{"formula": "3C-SiC", "case": "substitutional Bi on the C site (Bi(C)), charge +1, no free-carrier scattering, 1e20 defects/cm³, 300 K, relaxation-time approximation", "xc": "PBEsol (partly with r²SCAN force constants) + T-matrix and Boltzmann transport", "remark": "the same calculation in r2SCAN missed its lab check on dopants that give free carriers; the defect's scattering is probably a little low", "frequency below which phonons contribute 50% of κL [THz]": 5.9, "phonon mean free path at 50% cumulative thermal conductivity [nm]": 100}